{"compound": "CoPd3", "space_group": "P63/mmc, no. 194", "method": "SevenNet-0 (machine-learned potential)", "alloy formation energy referenced to the P63/mmc phases of cobalt and palladium [meV per atom]": 55.22}